Computed values

Crystal & System & Functional & Remark & Ta 4f7/2 BE (vs. E$_{F}$, one-point calibration to experiment) [eV] & Ta 4f7/2 BE shift from the substrate signal [eV] \\
\hline
adsorbate-free Ta(110) & surface Ta atom (bonded to H and 10 Ta; level with the adsorbate-free surface's top heavy atom; one of 4 alike) beside the adsorbed product of the step SiH3* → SiH2* + H* (earlier: SiH4 dissociates at its bond to H), coverage 0.81 per nm² & RPBE ΔSCF on r²SCAN+rVV10 geometries & its lab check passed, but had no case like this; the product may have lower forms & 21.89 & 0.32 \\